Simulation summary

When gaseous SiBr(NMe2) (name: bromo(dimethylamido)silicon) is calculated with binary-encounter-Bethe (BEB) theory on G0W0 levels//ωB97X-D3(BJ) (remark: not checked against measurements), the electron energy at which the ionization cross section peaks is 65 eV.

We ran binary-encounter-Bethe (BEB) theory on G0W0 levels//ωB97X-D3(BJ) on gaseous AsH(OMe) (name: hydrido(methoxo)arsenic) (remark: not checked against measurements) and found that its electron energy at which the ionization cross section peaks is 70 eV.

We ran binary-encounter-Bethe (BEB) theory on G0W0 levels//ωB97X-D3(BJ) on gaseous SnMe(OMe)2 (name: dimethoxo(methyl)tin) (remark: not checked against measurements) and found that its electron energy at which the ionization cross section peaks is 74 eV.

When gaseous Al(AsH3) (name: (arsine)aluminium) is calculated with binary-encounter-Bethe (BEB) theory on G0W0 levels//ωB97X-D3(BJ) (remark: not checked against measurements), the electron energy at which the ionization cross section peaks is 44 eV.

We ran binary-encounter-Bethe (BEB) theory on G0W0 levels//ωB97X-D3(BJ) on gaseous ZnMe(iBu) (name: isobutyl(methyl)zinc) (remark: not checked against measurements) and found that its electron energy at which the ionization cross section peaks is 76 eV.

We ran binary-encounter-Bethe (BEB) theory on G0W0 levels//ωB97X-D3(BJ) on gaseous SO(OH) (name: hydroxooxosulfur) (remark: not checked against measurements) and found that its electron energy at which the ionization cross section peaks is 88 eV.

We ran binary-encounter-Bethe (BEB) theory on G0W0 levels//ωB97X-D3(BJ) on gaseous SnBr (name: tin monobromide) (remark: not checked against measurements) and found that its electron energy at which the ionization cross section peaks is 50 eV.

When gaseous SiMe(NH2) (name: amido(methyl)silicon) is calculated with binary-encounter-Bethe (BEB) theory on G0W0 levels//ωB97X-D3(BJ) (remark: not checked against measurements), the electron energy at which the ionization cross section peaks is 65 eV.

We ran binary-encounter-Bethe (BEB) theory on G0W0 levels//ωB97X-D3(BJ) on gaseous BEt (name: ethylboron) (remark: not checked against measurements) and found that its electron energy at which the ionization cross section peaks is 68 eV.

When gaseous GaBr3(OMe2) (name: tribromo(dimethyl ether)gallium) is calculated with binary-encounter-Bethe (BEB) theory on G0W0 levels//ωB97X-D3(BJ) (remark: not checked against measurements), the electron energy at which the ionization cross section peaks is 68 eV.

When gaseous Ge(allyl)Me3 (name: (allyl)trimethylgermane) is calculated with binary-encounter-Bethe (BEB) theory on G0W0 levels//ωB97X-D3(BJ) (remark: not checked against measurements), the electron energy at which the ionization cross section peaks is 68 eV.

We ran binary-encounter-Bethe (BEB) theory on G0W0 levels//ωB97X-D3(BJ) on gaseous PbH (name: lead monohydride) (remark: not checked against measurements; too low, as an outer core shell is left out) and found that its electron energy at which the ionization cross section peaks is 42 eV.

We ran binary-encounter-Bethe (BEB) theory on G0W0 levels//ωB97X-D3(BJ) on gaseous Zn(GeH3)Cl (name: chloro(germyl)zinc) (remark: not checked against measurements) and found that its electron energy at which the ionization cross section peaks is 67 eV.

When gaseous GeH3(NEt2) (name: (diethylamino)germane) is calculated with binary-encounter-Bethe (BEB) theory on G0W0 levels//ωB97X-D3(BJ) (remark: not checked against measurements), the electron energy at which the ionization cross section peaks is 70 eV.

When gaseous SiMe2(OSiH3) (name: dimethyl(siloxo)silicon) is calculated with binary-encounter-Bethe (BEB) theory on G0W0 levels//ωB97X-D3(BJ) (remark: not checked against measurements), the electron energy at which the ionization cross section peaks is 70 eV.

We ran binary-encounter-Bethe (BEB) theory on G0W0 levels//ωB97X-D3(BJ) on gaseous CH2OMe (name: methoxymethyl radical) (remark: not checked against measurements) and found that its electron energy at which the ionization cross section peaks is 80 eV.

When gaseous SbOBr (name: bromooxoantimony) is calculated with binary-encounter-Bethe (BEB) theory on G0W0 levels//ωB97X-D3(BJ) (remark: not checked against measurements), the electron energy at which the ionization cross section peaks is 66 eV.

We ran binary-encounter-Bethe (BEB) theory on G0W0 levels//ωB97X-D3(BJ) on gaseous AlMe3(OMe2) (name: (dimethyl ether)trimethylaluminium) (remark: not checked against measurements) and found that its electron energy at which the ionization cross section peaks is 70 eV.

We ran binary-encounter-Bethe (BEB) theory on G0W0 levels//ωB97X-D3(BJ) on gaseous c-C4H8 (name: cyclobutane) (remark: not checked against measurements) and found that its electron energy at which the ionization cross section peaks is 73 eV.

We ran binary-encounter-Bethe (BEB) theory on G0W0 levels//ωB97X-D3(BJ) on gaseous PCl2(SMe) (name: dichloro(methanethiolato)phosphine) (remark: not checked against measurements) and found that its electron energy at which the ionization cross section peaks is 66 eV.

When gaseous AlMe2(NSi2H6) (name: (disilylamido)dimethylaluminium) is calculated with binary-encounter-Bethe (BEB) theory on G0W0 levels//ωB97X-D3(BJ) (remark: not checked against measurements), the electron energy at which the ionization cross section peaks is 65 eV.

When gaseous Sb(NH2)3 (name: triamidoantimony) is calculated with binary-encounter-Bethe (BEB) theory on G0W0 levels//ωB97X-D3(BJ) (remark: not checked against measurements), the electron energy at which the ionization cross section peaks is 70 eV.

We ran binary-encounter-Bethe (BEB) theory on G0W0 levels//ωB97X-D3(BJ) on gaseous PFBr (name: bromofluorophosphorus) (remark: not checked against measurements) and found that its electron energy at which the ionization cross section peaks is 70 eV.

We ran binary-encounter-Bethe (BEB) theory on G0W0 levels//ωB97X-D3(BJ) on gaseous C5F12 (name: perfluoropentane) (remark: not checked against measurements) and found that its electron energy at which the ionization cross section peaks is 120 eV.